Calculated properties

Within RS-DDH, WMoNaCs₃O₈ in No. 156 (+1% biaxial strain in the (0001) plane) is found to have a calculated lowest direct bandgap of 7.997 eV.